We ran r2SCAN+rVV10 on the (10-13) surface of Ca2NiCuAs2 (P-6m2) (no spin) and found that its specific surface energy is 1.23 J/m2.
We ran r²SCAN on a zinc silicon phosphide(320) slab (Pna2_1) (remark: may be polar) and found that its specific surface energy is 0.93 J/m2.
When a W3Bi2O12(10-10) slab (P6_3) is calculated with r2SCAN+U+rVV10, the specific surface energy is 0.74 J/m2.
When an AlBe2Co3(02-21) slab (P-3m1) (no spin) is calculated with r²SCAN, the specific surface energy is 2.91 J/m2.